First-principles data

reaction Hf(CH3O)(MeCp)2(CH3)* → Hf(MeCp)2(CH3)* + CH3O* on Hf/N-terminated HfN(100) by RPBE//rev-vdW-DF2 (remark: this method puts whole depositions too far uphill) => reaction energy for separately adsorbed reactants and products 0.13 eV
HCOOH* → CHOH* + O* on Ir(100) by RPBE//rev-vdW-DF2 (remark: not checked against measurements) => reaction energy for separately adsorbed reactants and products 0.09 eV
Si$_2$H$_6$* → 2 SiH$_3$* at the Si-terminated NiSi$_2$(111) surface covered beforehand by 1.7 PF$_3$ per square nanometre, surface cell area 1.15 nm² by RPBE//rev-vdW-DF2 (remark: not checked against measurements; an adsorbed state may be short-lived) => reaction energy for separately adsorbed reactants and products -1.08 eV
reaction N$_2$O* → N$_2$* + O* on Ru(0001) precovered with 1.3 DMPD per nm², 1.59 nm² cell, dmpd: 2,4-dimethylpentadienyl by rev-vdW-DF2 (remark: not checked against measurements) => reaction energy for separately adsorbed reactants and products -2.53 eV
*HCOOH → *COOH + *H on Rh(111) predosed with fluorine to 9.9 atoms nm⁻², surface cell area 1.01 nm² by rev-vdW-DF2 (remark: not checked against measurements) => reaction energy for separately adsorbed reactants and products 0.26 eV
otherwise H-saturated Si(001)(2×1), reaction SbCl3(g) → SbCl2* + Cl* (dissociative adsorption) at neighbouring atoms of two dimers in one row (bare Si and bare Si), 2.36 nm² surface cell by r²SCAN+rVV10 (remark: not checked against measurements) => energy of reaction, from isolated reactants to product -2.98 eV
dissociation step *WO$_2$(C$_2$H$_5$)Cl → *WO$_2$Cl + *C$_2$H$_5$ on the (110) facet of W by r²SCAN+rVV10//rev-vdW-DF2 (remark: this method puts whole depositions too far uphill) => reaction energy for separately adsorbed reactants and products -0.70 eV
clean Ta(110), reaction GeH4 → GeH3* + H* (dissociative adsorption), 1.23 nm² surface cell by r²SCAN+rVV10 (remark: not checked against measurements; other bonds change too) => energy of reaction, from isolated reactants to product -4.82 eV
reaction Al(CH3CH(CH2)CH3)2(acac)* → Al(CH3CH(CH2)CH3)2* + acac* on Al-terminated NiAl(100), acac: acetylacetonate by optB88-vdW//rev-vdW-DF2 (remark: this method puts whole depositions too far uphill) => reaction energy for separately adsorbed reactants and products 0.21 eV
Si$_2$H$_6$(ads) → SiH$_3$SiH$_2$(ads) + H(ads) on Si-terminated IrSi(011), axes b < a < c, at an Si precoverage of 7.6 nm⁻², surface cell area 1.57 nm² by optB88-vdW//rev-vdW-DF2 (remark: not checked against measurements) => reaction energy for separately adsorbed reactants and products -1.03 eV
the reaction Al(C2H5)Br* → Al(C2H5)* + Br* on Al-terminated D023-ZrAl3(110) by RPBE//rev-vdW-DF2 (remark: this method puts whole depositions too far uphill) => reaction energy for separately adsorbed reactants and products -0.17 eV
α-cristobalite SiO$_2$(101) surface with 4.9 single silanol groups/nm², reaction Sn-O-H* + ZrCl4 → Sn-O-ZrCl3* + HCl (next cycle's ligand exchange; following O-H* + SnCl4 → O-SnCl3* + HCl and then O-SnCl3* + H2O → O-SnCl2(OH)* + HCl and then O-SnCl2(OH)* + H2O → O-SnCl(OH)2* + HCl and then O-SnCl(OH)2* + H2O → O-Sn(OH)3* + HCl; the grafted Sn is bonded to one O and one OH of the surface), 1.63 nm² supercell by r²SCAN+rVV10 (remark: not checked against measurements; the starting surface has a lower form) => reaction energy from separated reactants to separated products -0.35 eV, ΔE from infinitely separated reactants to infinitely separated products for the best of the sites tested -0.59 eV, ΔE$_{rxn}$ from separated reactants to products still adsorbed on the surface -0.76 eV, gaseous product desorption energy 0.42 eV
bond-breaking step AlH(CH$_3$)$_2$Cl* → AlH(CH$_3$)Cl* + CH$_3$* on η2-CuAl(001) (b < c < a) terminated in Al/Cu by RPBE//rev-vdW-DF2 (remark: this method puts whole depositions too far uphill) => reaction energy for separately adsorbed reactants and products -0.28 eV
clean InAs(110), etch step (*As)2(*AsCl)InCl → the surface without it + InCl(g) (InCl leaving; once the site has reacted with 1 Cl2), 1.57 nm² surface cell by rev-vdW-DF2//r²SCAN+rVV10 (remark: not checked against measurements; other bonds change too) => net reaction energy after product desorption 1.78 eV, E$_{des}$ of the gaseous product 0.75 eV
bare monoclinic HfO2(-111), reaction CCTBA → CO* + C11H10Co2O5* (dissociative adsorption), 1.31 nm² cell by r²SCAN+rVV10 (remark: not checked against measurements) => energy of reaction, from isolated reactants to product -0.13 eV, reaction energy ΔE, separated reactants → product, at the most favorable site found -1.22 eV
H-covered Ge(001)-2×1, reaction H* + H* → H2(g) (recombinative desorption) at neighbouring atoms of two dimers in one row (Ge-H and Sn-H), 2.56 nm² cell by HSE06-D3(BJ)//r²SCAN+rVV10 with a ωB97M-V cluster correction (remark: not checked against measurements) => reaction energy including product desorption 1.39 eV, surface reaction energy excluding product desorption 1.31 eV, product desorption energy 0.08 eV